| compound | space group | system | theory | remark | result |
|---|---|---|---|---|---|
| Sc₂CS(11-20) surface | P6₃/mmc | 8.5 Å thin film | r2SCAN+rVV10 | - | surface energy 2.04 J/m2 |
| FeCoNi3 | Cm | - | MEAM (force field) | - | bulk modulus 192 GPa |
| Pb₄CdS₅(010) surface | Immm | 11.7 Å thin film | DFT (PBEsol) | - | surface energy 0.21 J/m2 |
| ordered CdS₀.₂Te₀.₈(100) surface | Imm2 | 9.0 Å thin film | Stillinger-Weber (force field) | - | surface energy 0.62 J/m2 |
| Zr₃Ga₃Al(100) surface | C2/m | 9.7 Å thin film | MS-B86bl | doubtful: it includes the strain energy of another functional's geometry | surface energy 1.65 J/m2 |
| IrSn₂ | Fm-3m | Nb_Sn center, 1 of 16 replaced | BEEF-vdW | - | density of states within about 0.4 eV of the Fermi level 0.413 states/eV per atom |
| ordered Sr₀.₅Ca₀.₅Te₂(100) surface | P4/nbm | 10.3 Å thin film | DFT (LDA) | doubtful: it includes the strain energy of another functional's geometry | surface energy 0.60 J/m2 |
| ZnCN₂(11-20) surface | R-3m | 9.7 Å thin film | DFT (PBEsol) | - | ionization potential 5.50 eV |
| Sn₂BiSbSe₆ | R3 | - | optB88-vdW | - | formation energy -0.32 eV/atom |
| MnPdO4 | P-1 | W substituting for Mn, 1 in 6 | PBEsol+DMFT | - | largest lasting moment of a d shell in the paramagnet 2.966 μB; largest instantaneous moment of a d shell 3.163 μB |
| ScRhPtZn(110) surface | F-43m | 8.8 Å thin film | vdW-DF2 | - | density of states within about 0.2 eV of the Fermi level 0.433 states/eV per atom |
| WMo₄Si₃(101) surface | I4/mcm | 8.7 Å thin film | PET-OMat-S (machine-learned potential) | - | surface energy 2.29 J/m2 |
| MnCo₄ | I4/m | - | hybrid DFT (HSE06) | - | density of states within about 0.2 eV of the Fermi level 0.319 states/eV per atom; spin polarisation near the Fermi level -33.46 %; largest spin moment on one atom 3.865 μB |
| FeRh₄AuGa₂ | P4/mmm | - | hybrid DFT (HSE06) | - | density of states within about 0.4 eV of the Fermi level 0.375 states/eV per atom; spin polarisation near the Fermi level -27.11 %; largest spin moment on one atom 3.642 μB |
| L12 Pt₃Sn(111) surface | - | 9.3 Å thin film | r2SCAN+SOC | - | work function 5.14 eV |
| cubic Laves phase LaAl₂ | - | Cd_Al center, 1 of 32 replaced | DFT (PBEsol) | - | density of states within about 0.4 eV of the Fermi level 0.581 states/eV per atom |
| Cs₅Nb₂S₄Br₉ | Immm | - | DFT (r2SCAN) | - | lattice constant a 7.578 Å; lattice constant b 11.12 Å; lattice constant c 16.79 Å |
| TaSi(001) surface | P2₁3 | 10.0 Å thin film | DFT (PBEsol) | - | calculated band gap 0.00 eV |
| Pb₂SeO₄F₂ | C2/c | - | DFT (r2SCAN) | - | calculated smallest direct gap 3.965 eV |
| CaScCu₂Ge₂ | P-3m1 | - | r2SCAN+SOC | - | calculated band gap 0.00 eV |
| HfGaAl | P4/nmm | - | OFR2 | - | calculated band gap 0.00 eV |
| Na₂CuAs | Cmcm | - | DFT (PBEsol) | - | lattice constant a 8.814 Å; lattice constant b 7.105 Å; lattice constant c 5.257 Å; density 3.721 g/cm³; mean distance to the nearest neighbour 2.661 Å; mean distance from Na to its 15 nearest neighbours 3.289 Å |
| ordered In₀.₇₅Al₀.₂₅As₀.₅Sb₀.₅ | P3m1 | - | DFT (r2SCAN) | - | lattice constant a 4.391 Å; lattice constant c 14.52 Å; density 5.240 g/cm³; mean distance to the nearest neighbour 2.648 Å; shortest distance between two atoms 2.470 Å |
| FeCo₃(10-10) surface | P-3m1 | 10.6 Å thin film | hybrid DFT (HSE06) | - | magnetic moment 2.13 μB/atom |
| Co₂Pd₂Ni₃(110) surface | Imm2 | 10.4 Å thin film | SOGGA | - | work function 5.03 eV |
| Mg2Mo3O8 | P63mc | Mn substituting for Mg (4-fold site), 1 in 4 | DFT (r2SCAN) | doubtful: this method may have relaxed the cell to another structure than the given one | largest spin moment on one atom 4.067 μB |
| ordered Hf₀.₅Ti₀.₅MoN₂ | C2/m | V_Hf⁰ center, 32-atom host supercell | r2SCAN+SOC | - | density of states within about 0.4 eV of the Fermi level 0.462 states/eV per atom |
| Zn₂Al₃(10-10) surface | P-3m1 | 9.7 Å thin film | DFT (r2SCAN) | - | surface energy 0.97 J/m2 |
| ordered Cd₀.₈Zn₀.₂S₀.₈Te₀.₂(11-20) surface | R3m | 4.1 Å thin film | HISS+SOC | - | ionization potential 6.70 eV |
| ZrPdAg(110) surface | I4mm | 12.3 Å thin film | DFT (r2SCAN) | - | mean distance to the nearest neighbour 2.764 Å; distance between the film's outermost nuclei 9.939 Å; shortest distance between two atoms 2.671 Å |
| Hf₅N₄ | R-3m | - | HSE03 | - | density of states within about 0.4 eV of the Fermi level 0.376 states/eV per atom |
| Rb2NaMnF6 | I4/mmm | - | r2SCAN+rVV10 | - | calculated widest gap near the Fermi level 1.525 eV; calculated gap between filled and empty levels 1.103 eV |